First-principles data

## an adlayer of CN on Ni/Si-terminated NiSi(111), 1.16 nm² cell
optB88-vdW//rev-vdW-DF2 results
remark: not checked against measurements
integral formation energy per adsorbate at 0.9 nm⁻² coverage, vs. CH<sub>4</sub>(g), NH<sub>3</sub>(g) and H<sub>2</sub>(g): 2.02 eV
integral formation energy per adsorbate at 3.5 nm⁻² coverage, vs. CH<sub>4</sub>(g), NH<sub>3</sub>(g) and H<sub>2</sub>(g): 2.10 eV
integral formation energy per adsorbate at 5.2 nm⁻² coverage, vs. CH<sub>4</sub>(g), NH<sub>3</sub>(g) and H<sub>2</sub>(g): 2.18 eV
integral formation energy per adsorbate at 6.0 nm⁻² coverage, vs. CH<sub>4</sub>(g), NH<sub>3</sub>(g) and H<sub>2</sub>(g): 2.30 eV
integral formation energy per adsorbate at 6.9 nm⁻² coverage, vs. CH<sub>4</sub>(g), NH<sub>3</sub>(g) and H<sub>2</sub>(g): 2.39 eV

## 4H-carborundum (P6<sub>3</sub>mc, No. 186), W replacing C (W<sub>C</sub>), at the 2b Wyckoff position with 4 Si nearest neighbours, average distance 1.88 Å
HSE06 results
highest stable charge state: 3 e
lowest stable charge state: -1 e

## sinoite (disilicon dinitride oxide), complex formed by B replacing Si and interstitial H (B<sub>Si</sub>–H<sub>i</sub>), charge 0, C1 symmetry, local vibrational mode: the 2nd highest of 2, in a phonon gap
HSE06 at r2SCAN's lattice results
remark: its lab check passed, but had no case like this
mode frequency (harmonic): 859 1/cm

## RhH(PF<sub>3</sub>)* on the Si-terminated RhSi(011) surface (MnP structure type, axes b < a < c)
r2SCAN+rVV10//rev-vdW-DF2 results
remark: the same calculation in rev-vdW-DF2 missed its lab check
formation energy relative to Rh(s), HF(g), PH<sub>3</sub>(g) and H<sub>2</sub>(g): -3.42 eV

## a-InGaZnO<sub>4</sub>, In atom (with a share of the trapped electrons; neighbours O at 2.15, 2.29, 2.32 and 2.40 Å; nearest metal Zn at 2.73 Å; 2.06 Å from the defect) at an O vacancy (charge 0; the missing O was bonded to 2 In, 1 Ga and 1 Zn; nearest metals In at 2.1 Å, Zn at 2.2 Å, In at 2.3 Å, Ga at 2.4 Å and Zn at 3.3 Å)
LAK on r2SCAN geometries results
remark: such values missed their lab check, which had only other elements; a learned potential made the glass
¹¹⁵In nuclear quadrupole coupling constant (C_Q): -289 MHz
EFG asymmetry parameter η: 0.29

## titanium disilicide (TiSi<sub>2</sub>) (Fddd, No. 70), oxygen atoms inserted at random interstitial positions, mean over directions with stationary atoms, 6.2 defects for every 100 sites of the host lattice
PBEsol + Kubo-Greenwood results
remark: not checked against measurements; the interstitials may not be on their most stable site; another site could change it twofold or more
ρ<sub>res</sub>: 136 micro-ohm cm
residual resistivity per unit defect concentration: 22 μΩ cm per % of sites

## the reaction BH2N(CH3)2* → N(CH3)2* + BH2* on Mo(111)
r2SCAN+rVV10//rev-vdW-DF2 results
remark: the same calculation in rev-vdW-DF2 missed its lab check
activation energy from the adsorbed reactant: 0.59 eV
transition-state energy referenced to the vapor-phase reactant: -1.63 eV

## gas-phase silylation Ir(acac)(CO)2 + SiH4 → Ir(SiH3)(CO)2 + Hacac, Hacac: acetylacetone (enol), acac: acetylacetonate
PBE0-D3(BJ)//ωB97X-D3(BJ) results
remark: not checked against measurements
H(products) − H(reactants) at 298 K: 120.1 kJ/mol

## metallic silver (Ag) (Fm-3m, No. 225), Mg_Ag at the (111) intrinsic stacking fault
r2SCAN (VASP) results
Bader charge of Mg at the site nearest the fault plane: 1.5 e
closest magnesium–silver contact at the position nearest the plane of the fault: 2.901 Å
distance of the Mg atom from its nominal position when occupying the site nearest the fault plane: 0.00 Å
Q<sub>Bader</sub>(Mg), far from the fault: 1.5 e
d<sub>min</sub>(Mg–Ag) far from the fault: 2.901 Å
off-center displacement of Mg far from the fault: 0.00 Å

## diamond cubic elemental silicon, complex formed by In on a lattice site and interstitial C (In<sub>Si</sub>–C<sub>i</sub>), charge 0, spin 1/2, about Cs symmetry, nucleus: In with 5 Si at 2.54 to 3.02 Å, part of the defect, 3.92 Å from the atom with the most spin
r2SCAN on HSE06 geometries results
remark: sensitive to the k-mesh; rough, as it's sensitive to the k-mesh; the isotropic part lacks core polarization; in a test radical the isotropic part was over 25% off the all-electron value
Fermi contact hyperfine parameter a of ¹¹⁵In: -3.39 MHz
¹¹⁵In dipolar hyperfine coupling T (A∥ = A<sub>iso</sub> + 2T): 0.60 MHz

## ZrO<sub>2</sub>:Gd (Pca2₁, 6.25% cation-site substitution, 1.56% of O sites vacant for charge balance), coherently strained (111) film, +2% biaxial, disorder represented by one Zr<sub>30</sub>Gd<sub>2</sub>O<sub>63</sub> quasirandom cell, single ferroelectric domain, 1-axis long, 3-axis parallel to the fluorite-referenced polarization
LDA results
remark: not checked against measurements
piezoelectric coefficient e<sub>31</sub>: 0.85 C/m2
piezoelectric coefficient e<sub>32</sub>: -1.19 C/m2
piezoelectric coefficient e<sub>15</sub>: 0.11 C/m2
piezoelectric coefficient e<sub>24</sub>: 1.09 C/m2

## the Σ53 (720)[001] symmetric tilt grain boundary in fcc Ir
PBEsol + Landauer transport results
remark: the same calculation in r2SCAN missed its lab check
AR: 0.801 fΩ m²
average electron reflection coefficient: 62.2 %
Landauer conductance per unit area: 0.7763 ×10¹⁵ S/m²